Computed values

Calculations on Bi5CuS8 [C2/m] with r2SCAN+rVV10 yield a theoretical bandgap of 0.09 eV.